Simulation summary

Q: What does r2SCAN+rVV10//rev-vdW-DF2 give for the splitting of surface-bound Ti(CH3) into surface-bound Ti(CH2) and one hydrogen adatom on the silicon/titanium-terminated (131) face of C54 TiSi2 (a-axis shortest, c-axis longest) (remark: this method puts whole depositions too far uphill)?
A: The energy of reaction with all species adsorbed separately is 0.57 eV.

Task: estimate the LAK on r2SCAN geometries result for an O atom (bonded to 4 Zn; 2.78 Å from the defect) at an O vacancy holding one H (charge -1; as H on metal; the missing O was bonded to 1 Ga and 3 Zn; nearest metals Ga at 1.6 Å, Zn at 1.7 Å, Zn at 2.1 Å, Zn at 2.2 Å and Zn at 3.0 Å) in amorphous Ga-Zn oxide (Ga:Zn = 1:5) (remark: such values missed their lab check; a learned potential made the glass; it may ionize in a larger cell; metals trap two of the electrons, and in HSE06 such forms are almost never as stable as charge +1).
Answer: C_Q (e²qQ/h) of ¹⁷O -1.71 MHz

Q: What does r2SCAN give for a rhenium substitutional on tin in inverse spinel Zn2SnO4 (No. 91)?
A: The shortest Re–O bond length, q = +3 is 1.82 Å, the off-centre displacement of the Re atom at charge +3 is 0.06 Å, the shortest Re–O bond length, q = +2 is 1.83 Å, the off-centre displacement of the Re atom at charge +2 is 0.05 Å, the shortest Re–O bond length, q = +1 is 1.92 Å and the off-centre displacement of the Re atom at charge +1 is 0.00 Å.

Q: What does B3LYP-D4/C-PCM with no outer waters give for the aqueous species Ce(C2O4)3(H2O)2³⁻ (distorted dodecahedral, doublet, ligand bound by 6 carboxyl O; ligand, in any protonation state: oxalate)?
A: The d_min(Ce–O_carboxyl) is 2.475 Å, the longest bond distance between Ce and a carboxyl O of the ligand is 2.512 Å, the shortest Ce–Ow bond distance is 2.653 Å and the longest Ce–water bond distance is 2.665 Å.

Task: estimate the LAK on r2SCAN geometries result for SiGe (F-43m) with Zn replacing 1.56% of the Ge atoms (3.7×10²⁰ cm⁻³) (atomically ordered alloy, neutral dopants on a regular lattice, r2SCAN cell of the dopant-free crystal, SOC off) (remark: not checked against measurements).
Answer: rigid-band EV − EF of the undoped host at the same hole density 0.289 eV and N(EF) of the undoped host with rigid bands at the same hole concentration 4.1e+21 per eV per cm³

Task: estimate the r2SCAN+rVV10 result for a CuInP2S6-type monolayer of CuInP2Se6 (at -1% biaxial strain, uniform polarization reversal at fixed lattice, starting with the dipole pointing up, s is the path length over all atoms) (remark: not checked against measurements).
Answer: energy relative to the initial state at s = 0.28 Å 17.1 meV per 10-atom cell, energy relative to the initial state at s = 0.55 Å 46.4 meV per 10-atom cell, energy relative to the initial state at s = 0.83 Å 68.9 meV per 10-atom cell, energy relative to the initial state at s = 1.1 Å 80.8 meV per 10-atom cell and energy relative to the initial state at s = 1.39 Å 83.3 meV per 10-atom cell

Task: estimate the PBEsol on HSE06 geometries result for B on Si's site next to Ti on Hf's site in HfSiO4 (I41/amd) (charge 0, spin 1/2, about Cs symmetry, nucleus: O with 1 Ti at 2.03 Å, 1 B at 2.27 Å and 1 Hf at 2.31 Å, with the most spin) (remark: a lower, rearranged state exists).
Answer: ¹⁷O isotropic hyperfine coupling constant -23.2 MHz, uniaxial hyperfine constant b of the oxygen-17 nucleus (A∥ = a + 2b) -109 MHz, e²qQ/h for ¹⁷O -11.8 MHz and spin-up minus spin-down electron count in the atom's Voronoi cell 0.775 electrons

Task: estimate the RPBE//rev-vdW-DF2 result for the dissociation of adsorbed Si2Cl6 into adsorbed SiCl2SiCl3 and Cl on the I-covered, Si-terminated NbSi2(10-12) surface (5.2 I nm⁻²) (surface cell area 1.53 nm²) (remark: DFT didn't follow the whole path; it binds differently on the clean surface).
Answer: ΔΔE_TS (covered − clean, each vs. gas phase) 1.30 eV

Q: What does r2SCAN+rVV10 give for a free-standing wurtzite (P6_3mc) AlN(0001) slab with 2 cation layers (2×2 supercell, 3 OH⁻ adsorbed on the positive surface and as many H⁺ on the negative surface per 33 Å² cell) (remark: not checked against measurements; it may have no barrier to the lower form; only metastable)?
A: The diagonal component of the surface stress tensor along the 6.20 Å cell edge (tension positive) is 0.24 N/m, the τ⊥ (surface stress normal to the 6.20 Å cell edge, tension positive) is 1.20 N/m and the magnitude of the surface stress fxy (x along the 6.20 Å cell edge) is 1.05 N/m.

Task: estimate the ωB97X-D3(BJ) result for the gas-phase reaction of Ir(hfac)(CO) with HI to give IrH(hfac)I(CO) (hfac: hexafluoroacetylacetonate).
Answer: q_Hirshfeld(Ir) in the first reactant 0.16 e, I–H interatomic distance for the bond undergoing reaction in the second reactant 1.61 Å, Mayer bond order (MBO) of the reactive I–H bond in the second reactant 0.99 and net atomic charge of I in the second reactant from Hirshfeld analysis -0.06 e

Q: What does RPBE on r2SCAN+rVV10 geometries give for a short-circuited metal-insulator-metal stack (metal: Cr(111), insulator: wurtzite AlN(0001)) (monodomain ferroelectric 8 cation layers thick, bcc Cr strained to be commensurate with it, sharp interfaces) (remark: the same calculation in r2SCAN+rVV10 missed its lab check; an electrode reconstructed; includes any change in the interface's bonding)?
A: The change in electron barrier height on polarisation reversal (pointing away from the electrode minus towards it) is -0.41 eV.

Task: estimate the r2SCAN ΔSCF on r2SCAN+rVV10 geometries result for a surface Ta atom (bonded to 10 Ta, and to Ru of the adsorbate; 0.1 Å above the adsorbate-free surface's top heavy atom; one of 2 alike) beside the adsorbed product of the step RuCp2 → Ru(C5H5)* + C5H5* on adsorbate-free Ta(110) (adsorbate coverage of 0.81 per nm²) (remark: its lab check passed, but had no case like this; the product may have lower forms).
Answer: binding energy of the Ta 4f7/2 photoemission line (zero at the Fermi level, calibrated using one measured line) 22.19 eV, Ta 4f7/2 chemical shift referenced to the substrate's own Ta 4f7/2 line 0.63 eV, initial-state contribution to the Ta 4f7/2 core-level shift relative to the substrate peak 0.75 eV and ΔBE_final(Ta 4f7/2) vs. substrate peak -0.12 eV